HSE06 run on zinc-blende AlAs [F-43m], Te on As's site next to a vacancy of Al, in its lowest form at each charge (remark: it may have changed its form; not checked against measurements) finished: transition level above the valence band top at -2% biaxial strain in the (001) plane in the most favourable orientation (-1/-2) = 1.032 eV
HSE06 run on BN [F4̄3m], C substitutional on B paired with a Mg substitutional on B (C_B–Mg_B), minimum-energy configuration at every charge state (remark: a charge isn't stable at this strain; not checked against measurements) finished: transition level above the valence band top at -2% biaxial strain in the (001) plane in the most favourable orientation (0/-2) = 5.685 eV